{"formula": "In2SeS2", "sg": "Cm", "xc": "DD-r²SCANH with spin-orbit coupling", "calculated band gap [eV]": 1.6}